{"formula": "a-HfO2 (6.7 OH/nm²)", "case": "HfI4 adsorbed on a full inhibitor layer of bis(dimethylamino)dimethylsilane (bound by SiMe2(NMe2)2 + H* → SiC4H12N* + C2H7N; 1.7 per nm²), less one molecule per cell,, supercell area 1.19 nm², p_gas = 10 Pa", "xc": "transition-state theory on optB88-vdW//r2SCAN+rVV10", "remark": "not checked against measurements; one patch of a glass that a learned potential made; with estimated vibrations", "log10 of the equilibrium fractional coverage by the intact molecule at 250 °C, ignoring reactions": -2.6}
{"formula": "bare Cu(111) slab", "case": "H2O adsorbed on a full inhibitor layer of ethanol (bound by EtOH → C2H5O* + ½ H2; 4.7 per nm²), supercell area 1.48 nm², p_gas = 10 Pa", "xc": "transition-state theory on rev-vdW-DF2//r2SCAN+rVV10", "remark": "r2SCAN+rVV10 missed its lab check on layers' densities and losses; includes a rearrangement of the surface", "log10 of the equilibrium fractional coverage by the intact molecule at 250 °C, ignoring reactions": -8.6}
{"formula": "amorphous Si3N4 surface with 4.3 NH2 nm⁻² and 4.3 NH nm⁻²", "case": "MoCl5 adsorbed on a full inhibitor layer of dichlorodimethylsilane (bound by SiMe2Cl2 + H* → SiC2H6Cl* + HCl; 2.6 per nm²), supercell area 1.16 nm², p_gas = 10 Pa", "xc": "transition-state theory on r2SCAN+rVV10", "remark": "not checked against measurements; its electronic state is in doubt; one patch of a glass that a learned potential made; the slab has a lower form; with estimated vibrations", "log10 of the equilibrium fractional coverage by the intact molecule at 400 °C, ignoring reactions": -9.0}
{"formula": "TiN(100) (clean surface)", "case": "trimethylindium adsorbed, supercell area 1.16 nm², p_gas = 10 Pa", "xc": "transition-state theory on rev-vdW-DF2//r2SCAN+rVV10", "remark": "not checked against measurements", "log10 of the equilibrium fractional coverage by the intact molecule at 250 °C, ignoring reactions": -3.9}